| crystal | symmetry | system | theory | result | experiment |
|---|---|---|---|---|---|
| (111)-oriented MoP2 surface | #36 | - | r2SCAN+rVV10 | γ_surf 1.9 J/m^2 | - |
| B1 BaO | - | - | DFT (r2SCAN) | K0 76 GPa | bulk modulus 74.06 GPa (298 K, isothermal) |
| Zn2Sn2Sb3As | #5 | - | r2SCAN+rVV10 | heat of formation -0.1 eV/atom | - |
| Ni3RuSi2 | #11 | spin-orbit: if heavy | anisotropic Eliashberg theory in r2SCAN | anisotropic Eliashberg Tc with the r2SCAN functional (incl. SOC correction, if any) 0.0 K | - |